Computed values

A Ga atom (bonded to 4 O; 3.91 Å from the defect) at an O vacancy holding two H (charge 0; as two H on metals; the missing O was bonded to 1 In and 3 Zn; nearest metals Zn at 1.9 Å, Zn at 1.9 Å, In at 2.1 Å, Zn at 2.2 Å and In at 3.6 Å) in amorphous indium gallium zinc oxide with an atomic ratio of In:Ga:Zn = 5:1:6 was studied in r2SCAN meta-GGA (remark: not checked against measurements; a learned potential made the glass; with the core hole its sign may differ), where its Ga 1s binding energy shift without final-state effects, relative to the Ga average in the defect-free film equals 0.14 eV and its ΔEB(Ga 1s, initial state) with respect to the same site in the defect-free cell equals -0.04 eV. an isolated pair of neutral Si and Cr atoms (lowest electronic state found, spin-unrestricted) was studied in scalar-relativistic r²SCAN, where its ⟨S²⟩(R = 0.45 Å) equals 0.00, its ⟨S²⟩(R = 0.5 Å) equals 0.00, its ⟨S²⟩(R = 0.6 Å) equals 0.00, its ⟨S²⟩(R = 0.7 Å) equals 1.11, its ⟨S²⟩(R = 0.8 Å) equals 0.92 and its ⟨S²⟩(R = 0.9 Å) equals 2.01. An O atom (bonded to 4 In at 2.15 to 2.22 Å) (the 2nd highest in coupling of 3 such) in amorphous indium gallium zinc oxide with an atomic ratio of In:Ga:Zn = 5:1:3 (defect-free, melt-quenched sample 1) was studied in r2SCAN meta-GGA (remark: such values missed their lab check; a learned potential made the glass), where its oxygen-17 quadrupolar coupling C_Q equals -2.09 MHz and its quadrupolar asymmetry parameter ηQ equals 0.58. Within scalar-relativistic Hartree-Fock, an isolated pair of neutral F and Mo atoms (lowest electronic state found, head-on collision, by centre-of-mass energy) (remark: not checked against measurements) is found to have a closest-approach distance at 1 eV of 1.511 angstrom, a closest-approach distance at 3 eV of 1.449 angstrom, a closest-approach distance at 10 eV of 1.309 angstrom, a closest-approach distance at 30 eV of 1.102 angstrom, a closest-approach distance at 100 eV of 0.857 angstrom and a closest-approach distance at 300 eV of 0.660 angstrom. Within r2SCAN meta-GGA, H at an interstitial site in low-density amorphous InGaZnO₄, ρ = 5.24 g cm⁻³ (Zn-bound H in charge state -1, bond length 1.60 Å, min. H···O separation 2.71 Å) (remark: a learned potential made the glass; this method's wavenumbers just missed their lab check) is found to have a frequency of the highest harmonic H mode of 1590 cm^-1 and a H Bader charge of -0.45 e. Within r2SCAN meta-GGA, the Σ53 (720)[001] symmetric tilt grain boundary in fcc Rh (remark: this method missed its lab check) is found to have a σGB (grain boundary energy) of 1.680 J/m² and a grain boundary excess volume per unit area of 0.36 angstrom. Within rev-vdW-DF2, the decomposition of Pt(CH₂CHCH)* to Pt* + CH₂CHCH* over silicon-terminated PtSi(011) (indexed with b < a < c) (remark: this method puts whole depositions too far uphill) is found to have a reaction energy with each species adsorbed separately of 0.07 eV. An Au interstitial (Auᵢ) in AuAl₂ (purple gold) in Fm3̄m was studied in RPBE + dilute-defect thermodynamics (remark: not checked against measurements), where its low-temperature effective formation energy at exact stoichiometry equals 1.32 eV. The reaction MeSH → SMe* + H* (by S-H scission, with the H going to the surface's N; MeSH = methanethiol) on clean TiN(100) surface (supercell area of 1.16 nm²) was studied in RPBE//r²SCAN+rVV10 (remark: r2SCAN+rVV10 missed its lab check on barriers), where its activation barrier relative to the adsorbed state equals 0.35 eV and its ETS relative to the separated reactants equals 0.31 eV. A Zn dopant on a Si site (Zn_Si) in sinoite (disilicon dinitride oxide) (charge 0, spin 1, about C1 symmetry, nucleus: Si with 1 O at 1.61 Å and 3 N at 1.71 to 1.73 Å, 1.73 Å from the atom with the most spin) was studied in r²SCAN on HSE06 geometries (remark: the isotropic part lacks core polarization), where its isotropic ²⁹Si hyperfine parameter A_iso equals 16.4 MHz and its ²⁹Si anisotropic HFCC A_aniso (A∥ = A_iso + 2A_aniso) equals 0.20 MHz. Within PBEsol on r²SCAN geometries, a vacant Ta site in amorphous Ta₇₅Si₂₅ (mean value over the sites sampled) (remark: not checked against measurements; a learned potential made the glass; sites were chosen for an easy hop of the host's atom) is found to have an energy barrier for a neighboring Ta atom to hop into the vacancy of 0.40 eV. Within HSE06 on r²SCAN geometries, InAs:Si (F-43m, N_Si = 6.6×10²⁰ cm⁻³, 3.7% of In sites) (neutral dopants in a periodic supercell, lattice constants fixed at the undoped r2SCAN+rVV10 values, without SOC) (remark: not checked against measurements) is found to have a ΔEV on doping (host-core aligned) of -0.058 eV, a band-unfolding weight of the VBM state of 96 %, a Si-projected weight of the valence-band edge of 0.3 %, a conduction-band shift ΔEc relative to the undoped crystal, aligned at the host cores of -0.216 eV, an unfolded spectral weight of the conduction band minimum of 91 % and a Si character at the bottom of the conduction band of 3.9 %. Within r²SCAN+rVV10, a 6-atom copper nucleus on the graphene surface (before reaction with the surface) (remark: this method missed its lab check; the flat form may be barely stable, or a saddle; the flat form isn't level) is found to have an energy of the heaped or upright form less the flat-lying form of -0.19 eV. O diffusion into the Si-terminated TaSi₂(101̄2) surface (1.0 O atoms/nm², from the lowest-energy site within 2.15 Å below the surface to the lowest-energy site at a depth of 2.15–4.3 Å) was studied in r²SCAN+rVV10 + harmonic transition-state theory on rescaled rev-vdW-DF2 geometries and vibrations (remark: not checked against measurements), where its rate constant at 200 °C expressed as log₁₀(k/s⁻¹) equals 4.2, its rate constant at 300 °C expressed as log₁₀(k/s⁻¹) equals 5.7 and its rate constant at 400 °C expressed as log₁₀(k/s⁻¹) equals 6.8. Within PBEsol on rescaled r²SCAN geometries, a freestanding 1.75-nm-thick (100)-oriented thin film of CoSi (cobalt monosilicide) in P2₁3 (at 300 K, transport along the less conducting in-plane <100> axis, 32 atomic layers thick, two Co/Si surfaces each cut 0.87 Å above the adjacent Co/Si layer) (remark: not checked against measurements; functionals differ widely on its moments) is found to have a ballistic-limit G/W (chemical potential shift Δμ = -0.2 eV) of 5.18 G₀/nm, a ballistic-limit G/W (chemical potential shift Δμ = -0.1 eV) of 4.21 G₀/nm, a ballistic-limit G/W (chemical potential shift Δμ = +0.1 eV) of 5.00 G₀/nm and a ballistic-limit G/W (chemical potential shift Δμ = +0.2 eV) of 4.20 G₀/nm. Within DFT-LDA, HfO₂ (Pca2₁) ((011)-oriented film, -3% biaxial strain) (remark: not checked against measurements) is found to have a unit-cell parameter a of 5.027 angstrom, a lattice constant b of 4.992 angstrom and a cell length c of 4.988 angstrom. Cl substituting for Si at the Σ5 (310)[001] symmetric tilt grain boundary in fluorite CoSi₂ (areal solute density 1/0.89 nm⁻²) was studied in DFT (PBEsol) (remark: not checked against measurements; a lower, rearranged form isn't counted; the fracture surfaces are metastable), where its ΔW_sep per solute atom (Rice-Wang), as-cleaved solute site, negative for embrittlement equals -2.18 eV. The band of the O-H stretch of OH bonded to Hf and Si (one mode per cell) at the reacting site before the step Hf-O-H* + SiH3(NiPr2) → Hf-O-SiH3* + HNiPr2 (earlier: HfCl4 binds at O-H and loses Cl as HCl, then H2O replaces the grafted group's Cl with OH, releasing HCl (three times)) on α-cristobalite SiO₂(101) surface with 4.9 single silanol groups per nm² (simulation cell of 1.6 nm²) was studied in rev-vdW-DF2, where its mean length of the bonds involved in the stretch equals 0.979 angstrom. Within HSE06 hybrid DFT, tetragonal (P42/nmc) HfO2 with Y on 6.25% of the cation sites, Sc on 6.25% of the cation sites and compensating vacancies on 3.12% of the O sites (stress-free, one quasi-random Hf28Y2Sc2O62 cell) (remark: the same calculation in r2SCAN+rVV10 missed its lab check; the tetragonal cell is distorted, and is tetragonal only on average) is found to have an orientationally averaged static dielectric constant, clamped cell of 25.5, an ε_min^S (static, smallest principal value) of 21.5, a middle eigenvalue of the static dielectric tensor at fixed strain of 26.7 and a highest principal component of the static clamped-strain permittivity of 28.4. Within transition-state theory on optB88-vdW//r²SCAN+rVV10, the reaction MoCl5 → MoCl5* (between the inhibitors) at a full inhibitor layer of ethanol (bound by EtOH → C2H5O* + ½ H2; 5.7 per nm²) on clean ruthenium (0001) surface (lateral cell area 1.57 nm², under 10 Pa of gas) (remark: not checked against measurements; from a constrained structure, not a true saddle; the inhibitors move aside, over an unknown barrier; the top may be a constrained point on the way into the layer; with estimated vibrations) is found to have a log10(k_−1/s⁻¹) for the reverse step at 400 °C of 5.7 and a log10 γ (γ = reaction probability per collision) at 400 °C of -2.1. Within r2SCAN meta-GGA, a freestanding 1.75-nm-thick (100)-oriented thin film of W (tungsten) in Im3̄m ([001] transport, 11 ML slab, 300 K) (remark: not checked against measurements) is found to have a ballistic-limit G/W (chemical potential shift Δμ = -0.2 eV) of 17.3 G₀/nm, a ballistic-limit G/W (chemical potential shift Δμ = -0.1 eV) of 15.3 G₀/nm, a ballistic-limit G/W (chemical potential shift Δμ = +0.1 eV) of 16.5 G₀/nm and a ballistic-limit G/W (chemical potential shift Δμ = +0.2 eV) of 16.1 G₀/nm. Within scalar-relativistic ωB97M-V, an isolated neutral S–Sb atom pair (energies in the center-of-mass system, classical scattering by the repulsive branch of the lowest state identified) (remark: not checked against measurements) is found to have a σm at 100 eV of 4.32 Å², a σm at 300 eV of 2.56 Å², a σm at 1000 eV of 1.33 Å² and a σm at 3000 eV of 0.638 Å². Within RPBE//rev-vdW-DF2, the reaction SiF2I2* → SiFI2* + F* on Si-terminated C54-TiSi2(111) (remark: not checked against measurements) is found to have a reaction energy with each species adsorbed separately of -0.37 eV. Within r²SCAN+rVV10, charge-compensated Mn-doped tetragonal HfO₂ (P42/nmc) with Mn on 6.25% of cation sites and vacancies on 3.12% of O sites (unstressed, disorder represented by a single Hf₃₀Mn₂O₆₂ quasirandom cell) (remark: not checked against measurements; the tetragonal cell is distorted, and is tetragonal only on average) is found to have a Hill-averaged bulk modulus of 209 GPa and an arithmetic mean of the Voigt and Reuss shear moduli of 77 GPa.